r2SCAN+rVV10 predicts that one W atom adsorbed on 4% biaxially tensile-strained free-standing pristine monolayer 1H-MoS<sub>2</sub> (where it lands) has a Hirshfeld spin moment of W of 0.00 μB and a total magnetic moment of 0 μB.
r2SCAN+rVV10 gives one tungsten atom on an unsupported 1T-HfS<sub>2</sub> monolayer with two sulfur vacancies, one on each side, at the closest possible distance (at the transition state for passing through) (remark: the spin state depends on the k-mesh) a Hirshfeld spin moment of W of 0.68 μB and a total magnetic moment of 0 μB.
r2SCAN+rVV10 predicts that W single atom on freestanding graphene with a V<sub>6</sub> hole (one C6 ring removed) edged by 6 substitutional O atoms (at the transition state for passing through) (remark: the spin state depends on the k-mesh) has a Hirshfeld spin moment of W of 5.00 μB and a total magnetic moment of 5.22 μB.
r2SCAN+rVV10 gives one W atom on free-standing monolayer 1H-WS2 with a vacancy of one W and three of its S neighbours (cut from the upper face) (at the transition state for passing through) (remark: the spin state depends on the k-mesh; the top is a crossing of two electronic states) a Hirshfeld spin moment of W of 0.00 μB and a total magnetic moment of 0 μB.